DFT results

According to r²SCAN+rVV10, SnSb2Te3 (P-3m1) has a bulk modulus B_0 of 35 GPa.
At the r²SCAN+rVV10 level, Na3Br2Cl (Immm) shows a bulk modulus B_0 of 26 GPa.
According to r2SCAN, SrCuInS3 (P21/m) has a bulk modulus B_0 of 58 GPa.
According to r2SCAN, DyCdGa (P-62m) has a bulk modulus B_0 of 77 GPa.
According to r2SCAN, Cr2Rh3Ir3 (P-6m2) has a bulk modulus B_0 of 267 GPa.
According to r²SCAN+rVV10, elemental nitrogen (N) (R-3c) has a bulk modulus B_0 of 3 GPa. When N (R-3c) is measured, the bulk modulus is 2.98 GPa (hexagonal ε, high-pressure phase, extrapolated to zero pressure, diamond anvil XRD).
At the r2SCAN level, WPd6Zn (P4/mmm) shows a bulk modulus B_0 of 199 GPa.
At the r2SCAN level, NaLa2RuO6 (P21/c) shows a bulk modulus B_0 of 116 GPa.